According to PBEsol, the (10-10) surface of Ca3RhGa3Ge2 (P-62m) (5.9 Å film) has a density of states within about 0.2 eV of the Fermi level of 1.006 states/eV per atom.
According to HSE06, the (100) surface of MnPt2Cu6 (C2/m) (10.5 Å film) (remark: not the ground state; doubtful: it includes the strain energy of another functional's geometry) has a surface energy of 1.5 J/m².
At the HSE06 level, the (100) facet of Nb1 Pd2 (No. 139) (8.4 Å slab) shows a calculated band gap of 0.0 eV.
At the v2-sregTM level, Al1 N1 Zr2 (No. 166) shows a density of states within about 0.4 eV of the Fermi level of 0.395 states/eV per atom.
At the PBEsol level, the (11-20) surface of KAgF6 (R-3m) (3.8 Å film) shows a surface energy of 0.1 J/m².
At the SevenNet-l3i5 (machine-learned potential) level, a 2D form of Hf4 S5 Se1 Te2 (No. 6) (thickness 1 layer) (remark: doubtful: it includes the strain energy of another functional's geometry) shows a formation energy of -1.4 eV per atom.
At the HSE06 level, Vac_Hg^0 in Hg1 S5 Zn4 (No. 82) (cell size N_atoms = 40) (remark: doubtful: the run may have ended in a false, metastable or unconverged electronic or spin state) shows a calculated widest gap near the Fermi level of 2.606 eV, a calculated gap between filled and empty levels of 0.000 eV, a net spin moment of the cell of 0.250 μB and a largest spin moment on one atom of 0.045 μB.
According to PBEsol, Ge_i^0 in Ge1 Mg1 V1 (No. 129) (cell size N_atoms = 24) has a density of states within about 0.4 eV of the Fermi level of 0.390 states/eV per atom.
According to PBEsol, the (11-20) surface of InAl3As4 (P3m1) (4.1 Å film) has an ionization potential of 5.7 eV.
At the HSEsol level, SnSi11 (Pm) shows a calculated widest gap near the Fermi level of 0.731 eV and a calculated gap between filled and empty levels of 0.731 eV.
At the PET-OMAD-S (machine-learned potential) level, Vac_Se^0 (site 4 of 4) in Nb1 S2 Se2 W1 (No. 156) (48-atom supercell, referenced to the pure elements) (remark: doubtful: it includes the strain energy of another functional's geometry) shows a formation energy of 2.6 eV.
At the r2SCAN level, the (110) facet of Al1 Nb2 Ru3 (No. 123) (4.4 Å slab) shows a density of states within about 0.2 eV of the Fermi level of 0.775 states/eV per atom.
According to HSE06, Sr_K in scheelite-type KRuO4 (1 in every 4 substituted) has a density of states within about 0.4 eV of the Fermi level of 0.158 states/eV per atom, a spin polarisation near the Fermi level of 98.67 %, a net spin moment of the cell of 5 μB and a largest spin moment on one atom of 0.621 μB.
At the r2SCAN level, the (10-10) surface of MgLaAu2Zn2 (P-3m1) (7.8 Å film) shows a surface energy of 1.1 J/m².
At the r²SCAN+rVV10+SOC level, Y_i^0 in Sc3 Y5 (No. 99) (32-atom supercell, Y-rich conditions) (remark: doubtful: it includes the strain energy of another functional's geometry) shows a formation energy of 1.2 eV.
According to HSE06, Sn substituting for Sc in La2ScTaO7 (Imma) (1 in 4) has a calculated widest gap near the Fermi level of 4.742 eV, a calculated gap between filled and empty levels of 0.000 eV, a net spin moment of the cell of 1 μB and a largest spin moment on one atom of 0.130 μB.
At the N12 level, Vac_C^0 in C1 Ni1 Pt1 Y2 (No. 123) (cell size N_atoms = 30) shows a density of states within about 0.4 eV of the Fermi level of 0.568 states/eV per atom.
According to PBEsol, Ga_Ge (6-fold site) in monoclinic CaGe2O5 (1 in every 8 substituted) has a substitution energy of 1.5 eV.
At the r2SCAN level, a neutral In vacancy in Cu2InAlO4 (Pmma) (32-atom cell, from the pure elements) shows a formation energy of 5.8 eV.
According to PBEsol, Ni substituting for Pd in PdAl (P213) (1 in 16) has a density of states within about 0.4 eV of the Fermi level of 0.279 states/eV per atom.
According to r2SCAN, Sb_Si in Co1 Mn2 Si1 (No. 47) (1 in every 8 substituted) (remark: doubtful) has a density of states within about 0.4 eV of the Fermi level of 0.445 states/eV per atom, a spin polarisation near the Fermi level of 88.49 %, a net spin moment of the cell of 25 μB and a largest spin moment on one atom of 3.384 μB.
According to r2SCAN, Ga1 La1 Zn2 (No. 51) has a volume of 20 Å³ per atom.
According to HSE06, Vac_Si^0 (site 2 of 3) in La1 Si3 Sr1 (No. 63) (30-atom supercell, referenced to the pure elements) (remark: doubtful: it includes the strain energy of another functional's geometry) has a formation energy of -0.1 eV.
According to PET-OMat-S (machine-learned potential), Bi2 Co1 Hf4 (No. 140) has a shear modulus (Hill average) of 37.97 GPa, a Young's modulus (Hill average) of 97.95 GPa, an elastic constant C11 of 131.1 GPa, an elastic constant C12 of 52.07 GPa, an elastic constant C13 of 48.68 GPa and an elastic constant C33 of 138.6 GPa.